Computed values

According to r2SCAN+D3(BJ), a neutral Cu vacancy in Cu2PtC6N8H6 in P-3m1 (69-atom cell) has a mean outward shift of the defect site's first shell of neighbours of 0.117 Å and a largest shift of a host atom of 0.828 Å.
According to optB86b-vdW+U, Pd substituting for Ta in M-YTaO4 in C2/c (1 in 4) has a net spin moment of the cell of 1 μB and a largest spin moment on one atom of 0.285 μB.
According to r²SCAN, Au substituting for Pd in SrCa2YPd in P2/m (1 in 6) has a lattice constant a of 5.497 Å, a lattice constant b of 5.798 Å, a lattice constant c of 5.805 Å, a mean distance from the doped site to its 6 nearest neighbours of 2.894 Å and a change in volume per atom of 0.827 %.
At the r²SCAN level, ZrTiFe2H2 in C2/m shows a theoretical band gap of 0.00 eV.
According to HSE06+D3(BJ), a neutral Hf vacancy (site 1 of 2) in CuInHf2O6 in R3 (40-atom cell) has a theoretical gap between filled and empty levels of 1.826 eV, a net spin moment of the cell of 4 μB and a largest spin moment on one atom of 0.819 μB.
According to HLE17, a neutral Fe vacancy in CrFe4Rh in F-43m (24-atom cell) has a density of states within about 0.4 eV of the Fermi level of 0.867 states/eV per atom, a spin polarisation near the Fermi level of -27.07 %, a net spin moment of the cell of 60.64 μB and a largest spin moment on one atom of 3.809 μB.
According to r2SCAN+SOC, a neutral v_W center in cubic RhWNb6 in Pm-3, #200 (32-atom host supercell) has a density of states within about 0.4 eV of the Fermi level of 0.995 states/eV per atom.
At the r2SCAN+SOC level, the (010) surface of Pd2In in Pnma (10.4 Å film) shows a surface energy of 1.33 J/m².
According to PET-OMat-S (machine-learned potential), an Al_Fe center (next to 8 Co and 6 Fe) in trigonal PtCo5Fe6 in P-3m1, #164 (sublattice concentration 1/18) has a substitution energy of -1.10 eV.
At the rVV10 level, monoclinic GaTaOCl4 in C2, #5 shows a volume of 23.1 Å³ per atom.
At the PBEsol level, a neutral Cs vacancy in CsRbC2 in Pnma (32-atom cell) shows a net spin moment of the cell of 1 μB and a largest spin moment on one atom of 0.035 μB.
At the PBEsol level, a neutral Zr_Ti center (site 1 of 2) in rhombohedral Ti4ZrN2 in R-3m, #166 (28-atom supercell, referenced to the pure elements) shows a defect formation energy of 0.37 eV.
At the BEEF-vdW level, tetragonal La4SrSe5 in I4/mmm, #139 (remark: doubtful: it includes the strain energy of another functional's geometry) shows an energy of formation of -1.99 eV per atom.
At the PBEsol level, tetragonal NpOSe in P4/nmm, #129 shows an energy of formation of -2.10 eV per atom.
At the GAM level, Ba2CaF6 in Immm shows a theoretical widest gap near the Fermi level of 6.489 eV and a theoretical gap between filled and empty levels of 6.489 eV.
At the r²SCAN level, Ba3SrPt4Te4 in C2/m shows an elastic Debye temperature of 192.5 K.